Crystal & Symmetry & Case & experimental value & Functional & Remark & Result \\
\hline
ordered Sn0.5Ge0.5Pb2 & No. 164 & - & - & PBEsol & - & density of states within about 0.4 eV of the Fermi level 0.296 states/eV per atom \\
Ba2Nb5O9 & No. 123 & biaxial ε∥ = +2%, (001) plane & - & HSE06 & - & density of states within about 0.4 eV of the Fermi level 0.121 states/eV per atom; energy relative to the unstrained cell 14.04 meV/atom; mean in-plane stress, positive in tension 8.196 GPa \\
RhPdIn2 & No. 123 & P4/mmm-type order, 33% pairs of dissimilar atoms & - & PBEsol & doubtful & density of states within about 0.4 eV of the Fermi level 0.447 states/eV per atom; energy relative to the Fm-3m order -19.37 meV/atom \\
Ru2Co3Si10 & No. 166 & under an applied pressure of 7.5 GPa & - & vdW-DF-C09 & - & density of states within about 0.4 eV of the Fermi level 0.372 states/eV per atom \\
Y6PbGe3Si4 & P1 & -3% biaxial strain in the (001) plane & - & r²SCAN & - & density of states within about 0.4 eV of the Fermi level 0.387 states/eV per atom; energy relative to the unstrained cell 23.61 meV/atom; mean in-plane stress, positive in tension -5.891 GPa \\
orthorhombic MnCoSi & - & biaxial ε∥ = +3%, (001) plane & unstrained MnCoSi (TiNiSi type, Pnma): ordered moment 3 μB (for Mn, approximate) & AM05 & - & density of states within about 0.4 eV of the Fermi level 0.680 states/eV per atom; spin polarisation near the Fermi level -23.31 %; largest spin moment on one atom 2.889 μB \\
TaV3Co4Ge4 & Cm & - & - & r²SCAN & - & density of states within about 0.4 eV of the Fermi level 0.706 states/eV per atom; energy relative to the Pm order 3.375 meV/atom \\
Co2PtAl4 & No. 166 & R-3m-type order, 50% pairs of dissimilar atoms & - & BEEF-vdW & - & density of states within about 0.4 eV of the Fermi level 0.465 states/eV per atom \\
Sc5Ge3 & P63/mcm & +3% biaxial strain in the (0001) plane & - & PBEsol & doubtful: the average over energy may be far from the value at the Fermi level itself, and can even change the other way & density of states within about 0.4 eV of the Fermi level 0.761 states/eV per atom \\
Mn4Rh4CoIr3Si4 & No. 215 & - & - & HSE06 & - & density of states within about 0.4 eV of the Fermi level 0.154 states/eV per atom; spin polarisation near the Fermi level 86.68 %; largest spin moment on one atom 4.000 μB \\
PtNiSi2 & No. 6 & ε_biax = +1.6% in the (001) plane, all other strains zero & - & AM05 & - & density of states within about 0.4 eV of the Fermi level 0.293 states/eV per atom \\
NbW3S4Se4 & Imm2 & +3% uniaxial strain along [001] & - & OFR2 & - & density of states within about 0.4 eV of the Fermi level 0.310 states/eV per atom \\
CuPtCo2O4 & No. 13 & under an applied pressure of 2 GPa & - & PBEsol & doubtful: two programs disagree under PBEsol & density of states within about 0.4 eV of the Fermi level 0.542 states/eV per atom \\
In4CuO7 & No. 12 & - & - & r²SCAN & - & density of states within about 0.4 eV of the Fermi level 0.080 states/eV per atom \\
WMnFeGa & P4222 & at 15 GPa & - & r²SCAN & - & density of states within about 0.4 eV of the Fermi level 0.388 states/eV per atom \\
Zr4HfTaMo2C8 & No. 12 & ε_biax = +2% in the (001) plane, all other strains zero & - & r²SCAN & - & density of states within about 0.4 eV of the Fermi level 0.347 states/eV per atom; energy relative to the unstrained cell 18.68 meV/atom; mean in-plane stress, positive in tension 12.11 GPa \\